Calculated properties

crystal	system	theory	remark	result
amorphous Si3N4 with 4.3 NH2 and 4.3 NH per nm²	surface N atom (bonded to 2 Si, and to C of the adsorbate; 2.5 Å below the adsorbate-free surface's top heavy atom) beside reacted C2H4 (inserted into a surface Si-N bond), coverage 0.86 per nm²	r²SCAN+rVV10	one small patch, and a learned potential made the glass; the surface is metastable, as it has a lower form; other products may be lower	smallest bonded N–Si distance 1.72 Å; maximum N–Si bond length 1.75 Å; surface–adsorbate N–C bond length 1.49 Å
amorphous Si2N2O with 1.7 NH2, 3.4 OH and 3.4 NH per nm²	surface N atom (bonded to 3 Si; 2.8 Å below the surface's top heavy atom; one of 6 alike)	r²SCAN+rVV10	one small patch, and a learned potential made the glass; the surface is metastable, as it has a lower form	smallest bonded N–Si distance 1.69 Å; maximum N–Si bond length 1.77 Å
bare C54-phase TiSi2(001)	N atom (in H7NSi3; bonded to 3 Si, and to Ti of the surface) of reacted trisilylamine (split into H8NSi3 (on Si and Ti) and H (on Si and Ti)), surface concentration Γ = 0.64 nm⁻²	r²SCAN+rVV10	the thin slab distorts; the surface is metastable, as it has a lower form; other products may be lower	smallest bonded N–Si distance 1.73 Å; maximum N–Si bond length 1.93 Å; adsorbate–surface N–Ti bond length 2.44 Å; height z (z = 0 at the top heavy atom of the adsorbate-free surface) 1.9 Å
clean monoclinic ZrO2(-111) slab	N atom (in H6NSi2; bonded to 2 Si, and to Zr of the surface) of reacted trisilylamine (split into SiH3 (on O) and H6NSi2 (on Zr)), surface concentration Γ = 0.75 nm⁻²	r²SCAN+rVV10	other products may be lower	smallest bonded N–Si distance 1.70 Å; maximum N–Si bond length 1.71 Å; adsorbate–surface N–Zr bond length 2.18 Å; height z (z = 0 at the top heavy atom of the adsorbate-free surface) 0.9 Å